Calculated properties

Crystal	Space group	System	Method	Calculated highest occupied to lowest unoccupied eigenvalue gap [eV]
Cu2CdSnTe4	I-42m	Se substituting for Cd, 1 in 4	optB88-vdW	0.030